Computed values

Crystal, Symmetry, Method, Computed band gap [eV]
Fe7Co, "P2/m, #10", r²SCAN, 0.00